Simulation summary

## a free-standing (111) film of 2 cation layers cut from polar orthorhombic (Pca21) ZrO2, polar axis c, with 4 H2O taken up on each face per 46 Å² cell
one-shot HSE06 on r2SCAN+rVV10 orbitals and geometries results
remark: not checked against measurements; some molecules are loosely bound and turn easily; sensitive to the arrangement of H
Δ(E_vac − E_VBM) relative to the bare film (bulk VBM, mean of the two faces): -1.32 eV

## gas-phase formation of MoO(SiH3)Cl3 and HCl from MoOCl4 and SiH4 by silylation
ωB97X-D3(BJ) results
length of the newly formed Mo–Si bond in the first product: 2.56 Å
Mo–Si Mayer bond order in the first product (new bond): 0.85
Hirshfeld charge of Mo in the first product: 0.70 e
r(H–Cl) for the bond formed in the second product: 1.28 Å
H–Cl Mayer bond order in the second product (new bond): 0.99